DFT results

Formula & Space group & System & Method & Remark & EB(Zr 3d) − EB(Zr 3d, perfect crystal) [eV] \\
\hline
monoclinic ZrO₂ & P2₁/c & Sr dopant on a Zr site, charge -2, atom: Zr with 7 O at 1.95 to 2.29 Å, 4.0 Å from the defect & HSE06 ΔSCF on r2SCAN geometries & such values missed their lab check, which had only other elements & -0.56 \\